compound, symmetry, system, functional, remark, result
FeCo2PdN, P2/m, "As substituting for N, 1 in 6", r2SCAN meta-GGA, -, density of electronic states g(E) within roughly 0.4 eV on either side of the Fermi level 0.661 states/eV per atom; spin polarisation of the electronic states near the Fermi level -56.48 %; total magnetic moment per cell 37.35 μB; maximum local spin moment 3.108 μB
B20 NiSi, P213, "Hf substituting for Ni, 1 in 16", OFR2, -, density of electronic states g(E) within roughly 0.4 eV on either side of the Fermi level 0.340 states/eV per atom
AuNb₂C, R3m, -, DFT (PBEsol), -, calculated band gap 0.00 eV
Ni₆Fe₃Mn, P2₁/m, -, DFT (PBEsol), -, enthalpy of formation -0.04 eV per atom
Cs2TiF6, Fm-3m, -, HSE06 hybrid DFT, -, calculated band gap 7.43 eV
CdHg3Zn2S6, P3m1, "neutral S vacancy (site 1 of 6), 36-atom cell, from the pure elements", PET-OMat-S+D3(BJ) (machine-learned potential), -, formation enthalpy 1.57 eV
Ga₂Sc₂La, Fmmm, -, optPBE-vdW, -, density of electronic states g(E) within roughly 0.4 eV on either side of the Fermi level 1.069 states/eV per atom
Sn₂Hf₆Ge(101̄0) slab, P6̄2m, 13.1 Å thin film, SG4, doubtful: it includes the strain energy of another functional's geometry, E_surf 2.06 J/m2
Y3Sc4N7, R-3m, "Zr substituting for Y (site 1 of 2), 1 in 9", DFT-LDA, doubtful: it includes the strain energy of another functional's geometry, substitution energy E_sub -1.12 eV
InScS₂(112̄0) slab, P6₃/mmc, 3.7 Å thin film, DFT (PBEsol), -, E_surf 0.52 J/m2
Cu₅Ni₂Pt, Pbam, "silver-on-nickel substitution, site fraction 1/8", HSE06 hybrid DFT, -, substitution energy E_sub 0.07 eV
Al₁₂RhRu, Amm2, "neutral aluminum vacancy (next to 9 Al and 2 Ru), simulation box of 28 atoms", r2SCAN meta-GGA, -, mean radial shift ⟨Δr⟩ of the defect's first neighbours (negative if inward) -0.062 Å; displacement d_max of the most displaced host atom 0.206 Å
magnesium tetraboride (MgB₄), Pnma, -, HSE06 hybrid DFT, -, calculated Eg (direct) 1.149 eV
Hg₂MgTe₃, P3m1, -, r2SCAN meta-GGA, -, lattice parameter a 4.631 Å; cell length c 22.55 Å
GaAgSr₂(110) slab, P4/mmm, 8.1 Å thin film, HSE06 hybrid DFT, doubtful: it includes the strain energy of another functional's geometry, E_surf 0.51 J/m2
Ga₂Zn₃CdAg₂S₈, P1, "germanium-on-gallium substitution (site 2 of 2), site fraction 1/4", DFT (PBEsol), -, total magnetic moment per cell 0.926 μB; maximum local spin moment 0.163 μB
MoV₅(010) slab, C2/m, 8.5 Å thin film, r²SCAN+rVV10, -, E_surf 2.98 J/m2
WTa₂, -, "(110) film, ~9 Å slab cut parallel to the {611} planes of the cubic parent structure", DFT-LDA, -, work function φ 4.35 eV
Sr2RhPd3In4, C222, "Cd substituting for In (site 2 of 3), 1 in 12", DFT (PBEsol), -, substitution energy E_sub 0.37 eV
Zn₂Cd₃SeTe₄, I4̄m2, -, HSE06 hybrid DFT, -, mean atomic volume 31.4 Å^3/atom
fluorite ceria, -, "niobium-on-cerium substitution, site fraction 1/8", DFT-LDA, doubtful: it includes the strain energy of another functional's geometry, substitution energy E_sub 3.33 eV
Ga₄MgSr, P6̄m2, -, r²SCAN+D3(BJ), -, density of electronic states g(E) within roughly 0.2 eV on either side of the Fermi level 0.237 states/eV per atom
Cu₂GeS₂Te(100) slab, Imm2, 7.8 Å thin film, r²SCAN+rVV10, -, E_vac − E_VBM 5.12 eV
PbSr₄S₅, I4/mmm, "antimony-on-sulfur substitution (next to 6 Sr), site fraction 1/25", r²SCAN+rVV10, -, substitution energy E_sub 4.53 eV
Mg2NiO3, P-3m1, -, r2SCAN meta-GGA, -, maximum local spin moment 1.667 μB
cubic potassium hexafluorogermanate(111) slab, -, 14.2 Å thin film, TM, doubtful: it includes the strain energy of another functional's geometry, E_surf 0.15 J/m2
Pd₆TiZr, P6₃/mmc, -, HSE06 hybrid DFT, -, enthalpy of formation -0.88 eV per atom
Al4Se3S3, Cm, -, HSE06+D3(BJ), -, calculated band gap 3.02 eV
WPt3, P63/mmc, "Nb substituting for W, 1 in 6", MS1, -, density of electronic states g(E) within roughly 0.4 eV on either side of the Fermi level 0.544 states/eV per atom
TiHf₂Se₂Te₄, -, "bromine-on-tellurium substitution (next to 3 Hf) in a sheet, site fraction 1/12", HSE06 hybrid DFT, doubtful: it includes the strain energy of another functional's geometry, substitution energy E_sub -0.64 eV
MgAl2GeN4, I-42m, -, DD-RSH-CAM, -, calculated width of the largest electronic gap close to EF 5.511 eV; calculated HOMO-LUMO gap 5.511 eV
Rh₂Co₂TiMg₃, P4̄m2, -, DFT (PBEsol), -, mean atomic volume 13.7 Å^3/atom